| crystal | space group | system | method | remark | result |
|---|---|---|---|---|---|
| hexagonal Y3Pt2AuZn3(10-10) slab | P-62m | slab thickness = 18.9 Å | r2SCAN+SOC | - | DOS within ~0.2 eV of E_F 0.652 states/eV per atom |
| monoclinic CaThI6 | C2/m | - | rVV10 | - | min. optical phonon freq. at Γ (imag. as negative) 26.41 cm⁻¹ |
| La4YSe5 | I4/mmm | - | r2SCAN+SOC | - | DOS within ~0.4 eV of E_F 0.566 states/eV per atom |
| FeZn2 | I41/amd | (001) surface, 16.3 Å film | DFT-PBEsol | - | vacuum work function 4.57 eV |
| tetragonal PdCu2 | I4/mmm | neutral vacant Cu site (Va_Cu), cell size N_atoms = 27 | optPBE-vdW | - | DOS within ~0.4 eV of E_F 0.352 states/eV per atom |
| tetragonal Ag2CuSbSe4(100) slab | I-42m | slab thickness = 14.3 Å | HISS | - | DOS within ~0.2 eV of E_F 0.334 states/eV per atom |
| tetragonal Pd4NiCu3 | P4/mmm | neutral vacant Cu site (Va_Cu) (site 3 of 3), vs. pure elements, 32 atoms/cell | DFT-r2SCAN | - | formation energy E_f 1.18 eV |
| marcasite-type CoSe2(010) slab | - | slab thickness = 11.4 Å | DFT (LDA) | doubtful: it includes the strain energy of another functional's geometry | surface energy γ 0.70 J m-2 |
| tetragonal In2AsSb | P4/nmm | N substituting for As (N_As), 1/8 substitution | DFT (LDA) | - | DOS within ~0.4 eV of E_F 0.370 states/eV per atom |
| monoclinic Pd4AgO8(110) slab | C2/m | slab thickness = 15.6 Å | r2SCAN+rVV10 | doubtful: it includes the strain energy of another functional's geometry | surface energy γ 1.16 J m-2 |
| tetragonal Mg3La4Zn | P4/mmm | neutral antisite Zn on the La sublattice (Zn_La) (14-fold site), cell size N_atoms = 32 | SG4 | - | DOS within ~0.4 eV of E_F 1.053 states/eV per atom |
| orthorhombic Mg2PN3 | Cmc2_1 | Pb substituting for P (Pb_P), 1/8 substitution | mBEEF | doubtful: it includes the strain energy of another functional's geometry | energy of substitution 8.44 eV |
| wurtsalt ZnZrN2(11-20) slab | P3m1 | slab thickness = 6.5 Å | DFT-HSE06 | - | VBM depth below vacuum 4.93 eV |
| cubic Cs2NaErCl6 | Fm-3m | - | DFT-r2SCAN | - | spin polarization near the Fermi level -100 %; largest atomic spin magnetic moment 2.912 μ_B |
| orthorhombic Fe5Al3 | Cmmm | - | DFT-PBEsol | - | magnetization M 0.42 μB per atom |
| ZrNb5C5 | P-1 | Hf substituting for Nb (site 2 of 3), 1 in 15 | DFT-PBEsol | - | energy of substitution -0.47 eV |